Calculated properties

tetragonal Ga₃GeTi₄Y₄ [I4mm, no. 107], fixed Y₄Ti₄Si₃Ge cell | DFT-PBEsol | mean NN distance 2.783 Å | ⟨d⟩ from the Ga site to its 9 NNs 2.850 Å
cubic CdIrPbRh [F-43m, no. 216], fixed IrRhCdGa cell | DFT-r2SCAN | mean NN distance 2.690 Å | ⟨d⟩ from the Pb site to its 8 NNs 2.690 Å
orthorhombic AgAl₃ [Pmmm, no. 47], fixed NiAl₃ cell | DFT-r2SCAN | mean NN distance 2.647 Å | ⟨d⟩ from the Ag site to its 12 NNs 2.708 Å
LaCuSe2 [Pmma], on the lattice of LaCuS2 | DFT-r2SCAN | mean NN distance 2.593 Å | mean distance between the Se site and its first-shell neighbors 2.713 Å
rhombohedral AlGa₂In₂N₅ [R-3m, no. 166], fixed Sc₂In₂AlN₅ cell | DFT-HSE06 | mean NN distance 2.213 Å | ⟨d⟩ from the Ga site to its 6 NNs 2.198 Å
MgCdPbZnSe4 [I-4], +2% uniaxial strain along [110], other dimensions held | DFT-r2SCAN | mean NN distance 2.578 Å | shortest bond length from Se to its first coordination sphere 2.475 Å | d_max from Se to its first coordination shell 2.970 Å
tetragonal Ag₃HfTi₂ [P4/mmm, no. 123], fixed HfTi₂Zn₃ cell | DFT-r2SCAN | mean NN distance 2.728 Å | ⟨d⟩ from the Ag site to its 14 NNs 2.933 Å
NaBaSb [P4/nmm], on the lattice of NaBaAs | DFT-r2SCAN | mean NN distance 3.162 Å | ⟨d⟩ from the Sb site to its 9 NNs 3.271 Å